O diffusion along the Σ11 (113)[1-10] symmetric tilt grain boundary in fcc Al by PBEsol (remark: the same calculation in r2SCAN missed its lab check) → Em of interstitial O along [1-10] 0.69 eV, Em of interstitial O along [33-2] 0.88 eV
O diffusion along the coincidence interface of Mo(110) with N-terminated wurtzite AlN(000-1), matched at 6:5 surface cells, rotated by 19.5°, AlN strained by 1.4% and -0.6% by r2SCAN (remark: this method missed its lab check; an idealized interface) → Em of interstitial O along [-111] 1.88 eV, Em of interstitial O along [1-12] 1.88 eV
O diffusion along a Σ9 symmetric tilt grain boundary in bcc W with (221) boundary plane and [1-10] tilt axis by PBEsol (remark: the same calculation in r2SCAN missed its lab check) → Em of interstitial O along [1-10] 1.60 eV, Em of interstitial O along [11-4] 1.60 eV
diffusion of oxygen along the Σ5 (210)[001] symmetrical tilt grain boundary in body-centered cubic niobium by RPBE (remark: the same calculation in r2SCAN missed its lab check) → Em of interstitial O along [001] 0.95 eV, Em of interstitial O along [1-20] 1.41 eV